Calculated properties

formula  symmetry  system  method  remark  surface energy [J/m²]
SrGaAl  P-6m2, No. 187  (11-20)-oriented surface, 4.4 Å film  LDA  doubtful: it includes the strain energy of another functional's geometry  1.05
Ru3Ga  P6_3/mmc, No. 194  (0001)-oriented surface, 6.5 Å film  LDA  doubtful: it includes the strain energy of another functional's geometry  2.12
L10 AuCu  -  (110)-oriented surface, 8.0 Å film  WC  doubtful: it includes the strain energy of another functional's geometry  1.40
NaCuSe  P4/nmm, No. 129  (100)-oriented surface, 6.0 Å film  MACE-MPA-0 (machine-learned potential)  -  0.35
MgZn4SSe4  R3m, No. 160  (11-20)-oriented surface, 8.1 Å film  PET-OMat-S (machine-learned potential)  -  0.32
orthorhombic FeSe2  -  (010)-oriented surface, 14.5 Å film  PBE  doubtful  0.94
PbMgSe2  R-3m  (11-20) surface, 4.1 Å film  PBEsol  -  0.30
CsO3Cl  Pmn21  (100) surface, 13.1 Å film  MACE-MPA-0 (machine-learned potential)  -  0.22
L10 MnGa  P4/mmm, No. 123  (110)-oriented surface, 15.1 Å film  PET-OMat-S (machine-learned potential)  -  1.30
Li2AgCd  F-43m, No. 216  (110)-oriented surface, 6.9 Å film  PBEsol  -  0.84
LaRu2P2  I4/mmm, No. 139  (101)-oriented surface, 7.5 Å film  PBEsol  -  1.76
ordered Sn0.5Ge0.5Te  Cm, No. 8  (010)-oriented surface, 8.5 Å film  PW91  doubtful: it includes the strain energy of another functional's geometry  0.18
B20 NiSi  P213  (001) surface, 4.5 Å film  PBEsol  doubtful: it includes the strain energy of another functional's geometry  1.26
BiPO4  Cmcm  (001) surface, 10.8 Å film  r2SCAN  -  0.41
NiAs-type CrTe  -  (10-10)-oriented surface, 7.2 Å film  PBE  -  0.38
PtNiGeSi  P21/m  (010) surface, 3.6 Å film  r2SCAN  doubtful: it includes the strain energy of another functional's geometry  1.11
PbI2  P4_2/mnm, No. 136  (001)-oriented surface, 11.8 Å film  PBEsol  -  0.19
ordered Cd0.5Hg0.5S  Pmn2_1, No. 31  (100)-oriented surface, 6.2 Å film  PBEsol  -  0.33
PtNiGe2  Pmc2_1, No. 26  (010)-oriented surface, 11.9 Å film  PBEsol  -  1.91
TiSe  Pnma, No. 62  (001)-oriented surface, 12.5 Å film  PBE  doubtful: this method may have relaxed the cell to another structure than the given one  1.08
rock-salt SnSe  -  (001)-oriented surface, 11.9 Å film  PBEsol  -  0.21
TiMoGe2Si2  C2, No. 5  (100)-oriented surface, 4.2 Å film  PET-OMAD-S (machine-learned potential)  -  1.50
Hf5CN4  I4/m, No. 87  (110)-oriented surface, 5.1 Å film  PET-OMAD-S (machine-learned potential)  -  2.23
MgCdZnO3  Cm, No. 8  (010)-oriented surface, 5.0 Å film  MACE-MPA-0 (machine-learned potential)  -  0.97
Ag2S  Cmcm  (100) surface, 9.3 Å film  PBEsol  -  0.32
IrNiGaBi  Pmn2_1, No. 31  (100)-oriented surface, 5.9 Å film  PET-OMat-S (machine-learned potential)  -  0.94
RuNiSi2  Pmn2_1, No. 31  (010)-oriented surface, 5.5 Å film  SevenNet-0 (machine-learned potential)  -  1.88
alpha-CuInSe2  -  (110)-oriented surface, 6.2 Å film  LDA  doubtful: it includes the strain energy of another functional's geometry  0.55
CoAg  P-6m2, No. 187  (11-20)-oriented surface, 9.2 Å film  optB88-vdW  doubtful: it includes the strain energy of another functional's geometry  1.21
C7Si  P3m1, No. 156  (11-20)-oriented surface, 6.6 Å film  PET-OMAD-S (machine-learned potential)  -  2.05
Au4Ag  C2/m, No. 12  (001)-oriented surface, 12.3 Å film  PET-MAD-S 1.6 (machine-learned potential)  -  1.01
GaAlNAs  R3m, No. 160  (11-20)-oriented surface, 7.2 Å film  MACE-MPA-0 (machine-learned potential)  -  0.31